Computed values

Co$_5$Ta (space group Cmmm) / EAM (force field) (remark: without LO-TO splitting) / highest zone-center phonon: 292 cm⁻¹
AuSnAs (space group C2) / optB88-vdW (remark: without LO-TO splitting) / highest zone-center phonon: 220 cm⁻¹
W2SnS4Se2 (space group Cm) / PET-MAD-S 1.6+D3(BJ) (machine-learned potential) (remark: without LO-TO splitting) / highest zone-center phonon: 412 cm⁻¹
Ga$_3$NiRh$_2$Hf$_3$ (space group P$\bar{6}$2m) / PET-OMat-S (machine-learned potential) (remark: without LO-TO splitting) / highest zone-center phonon: 218 cm⁻¹
BaMgS2 (space group Pmmn) / PBEsol (remark: without LO-TO splitting) / highest zone-center phonon: 358 cm⁻¹
Sc$_4$GaC$_2$Bi (space group P$\bar{6}$m2) / PET-OMat-S (machine-learned potential) (remark: without LO-TO splitting) / highest zone-center phonon: 518 cm⁻¹
SrScSb (space group P4/nmm) / PBEsol (remark: without LO-TO splitting) / highest zone-center phonon: 228 cm⁻¹
Co5InAl4 (space group P4/mmm) / PET-OMat-S (machine-learned potential) (remark: without LO-TO splitting) / highest zone-center phonon: 393 cm⁻¹
TiSiSb (space group P4/nmm) / PBEsol (remark: without LO-TO splitting) / highest zone-center phonon: 331 cm⁻¹
Ga$_3$RhSc$_3$Si$_2$ (space group P$\bar{6}$2m) / PET-OMat-S (machine-learned potential) (remark: without LO-TO splitting) / highest zone-center phonon: 309 cm⁻¹
Hg$_2$CuBS$_4$ (space group I$\bar{4}$) / PBEsol (remark: without LO-TO splitting) / highest zone-center phonon: 615 cm⁻¹
NbTiGe (space group P$\bar{6}$2m) / MACE-MPA-0 (machine-learned potential) (remark: without LO-TO splitting) / highest zone-center phonon: 314 cm⁻¹
TiNbO4 (space group Pmma) / PBEsol (remark: doubtful; without LO-TO splitting) / highest zone-center phonon: 773 cm⁻¹
ordered Zr$_{0.2}$Ti$_{0.8}$ (space group I4/m) / EAM (force field) (remark: without LO-TO splitting) / highest zone-center phonon: 248 cm⁻¹
Pt4PdAu (space group P4/mmm) / PBEsol (remark: without LO-TO splitting) / highest zone-center phonon: 207 cm⁻¹
SrBaPBr (space group R3m) / PET-OMat-S+D3(BJ) (machine-learned potential) (remark: without LO-TO splitting) / highest zone-center phonon: 225 cm⁻¹